Simulation summary

freestanding Hf$_{0.5}$Zr$_{0.5}$O$_2$ membrane with (010) faces and 2 cation layers, derived from the antipolar orthorhombic Pbca polymorph, indices defined for lattice constants 10.0, 5.2, 5.1 Å, hafnium and zirconium occupying alternate planes, nothing adsorbed
functional: PBEsol on r2SCAN+rVV10 geometries
remark: not checked against measurements; the film left that phase as it relaxed, and what it became depends on the search
surface excess energy per unit area relative to the parent crystal, averaged over both sides: 1.254 J/m^2
total energy relative to the bulk m-phase (P21/c): 1033.9 meV per cation
vacuum-level difference ΔE$_{vac}$ between the two sides (absolute value): 0.04 eV

free-standing ZrO$_2$ slab (parent phase: non-polar orthorhombic Pbcn, orientation: (101), cation layers: 3), bare slab, Miller indices for a 5.0 × 5.6 × 5.2 Å cell
functional: LDA on r2SCAN+rVV10 geometries
remark: not checked against measurements; the Pbcn crystal isn't quite a minimum; the film left that phase as it relaxed, and what it became depends on the search
surface excess energy per unit area relative to the parent crystal, averaged over both sides: 1.365 J/m^2
total energy relative to the bulk m-phase (P21/c): 1349.9 meV per cation
vacuum-level difference ΔE$_{vac}$ between the two sides (absolute value): 0.03 eV